[SevenNet-l3i5 (machine-learned potential)] LuAlTa2O8 in No. 3: compression modulus = 184 GPa